At the r2SCAN meta-GGA level, an Al substitutional on Si adjacent to a Cl substitutional on C in 4H-carborundum (4H polytype, charge +2, on the Si site with 4 C at 1.88 to 1.89 Å and the C site with 4 Si at 1.89 Å, atom: C with 3 Si at 1.85 to 1.88 Å and 1 Al at 1.91 Å, 1.9 Å from the defect) shows a ground-state q_Bader(C) of -2.79 e and a Δq_Bader(C) relative to the pristine bulk of -0.06 e.
According to r²SCAN on r²SCAN+rVV10 geometries, a C atom (in C2H6Al; bonded to 3 H and Al; one of 2 alike) of the adsorbed product of the step AlMe3 → AlMe2* + Me* on bare MgO(100) (coverage 0.71 per nm²) (remark: the product may have lower forms) has a Bader atomic charge q(C) in the electronic ground state of -0.80 e, a Bader charge of C with the core hole (hole charge included) of -1.40 e, an adsorbate Bader electron gain in the core-hole state (overstates charge transfer) of 0.13 and a spread of the C 1s initial-state shifts across like atoms (highest minus lowest) of 0.20 eV.
According to r²SCAN on r²SCAN+rVV10 geometries, a C atom (bonded to 3 H and N; one of 4 alike) of intact adsorbed Zr(NEtMe)4 on bare Cu(111) (coverage 0.67 per nm²) has a Bader atomic charge q(C) in the electronic ground state of 0.34 e, a Bader charge of C with the core hole (hole charge included) of -0.81 e, an adsorbate Bader electron gain in the core-hole state (overstates charge transfer) of 0.45 and a spread of the C 1s initial-state shifts across like atoms (highest minus lowest) of 0.24 eV.
According to r²SCAN on r²SCAN+rVV10 geometries, a C atom (in C4H10GaO3; bonded to 3 H and C) of the adsorbed product of the step O-GaEt2* + O3 → O-GaEt(CH2CH2-OOOH)* (earlier: GaEt3 binds at O-H and loses Et as C2H6) on hydroxylated β-Ga2O3(010) (5.8 terminal OH/nm², 5.8 bridging OH/nm²) (adsorption density 0.73 nm⁻²) (remark: the product may have lower forms) has a Bader atomic charge q(C) in the electronic ground state of 0.03 e, a Bader charge of C with the core hole (hole charge included) of -1.08 e and an adsorbate Bader electron gain in the core-hole state (overstates charge transfer) of 0.12.
At the r²SCAN on r²SCAN+rVV10 geometries level, a C atom (bonded to 3 H and N; one of 8 alike) of intact adsorbed Zr(NMe2)4 on (101)-oriented α-cristobalite SiO2 with 4.9 × 10¹⁴ surface F atoms/cm² (adsorption density 0.61 nm⁻²) (remark: at best metastable, as a reacted form is lower) shows a Bader atomic charge q(C) in the electronic ground state of 0.44 e, a Bader charge of C with the core hole (hole charge included) of -0.74 e, an adsorbate Bader electron gain in the core-hole state (overstates charge transfer) of 0.06 and a spread of the C 1s initial-state shifts across like atoms (highest minus lowest) of 0.87 eV.
According to r²SCAN on r²SCAN+rVV10 geometries, a C atom (in C5HF6O2; bonded to 3 F and C; one of 2 alike) of reacted hexafluoroacetylacetone (enol) (split into C5HF6O2 (on Ti) and H (on O)) on clean (110) face of TiO2 in the rutile structure (adsorption density 0.87 nm⁻²) (remark: other products may be lower) has a Bader atomic charge q(C) in the electronic ground state of 1.88 e, a Bader charge of C with the core hole (hole charge included) of 0.91 e and an adsorbate Bader electron gain in the core-hole state (overstates charge transfer) of 0.15.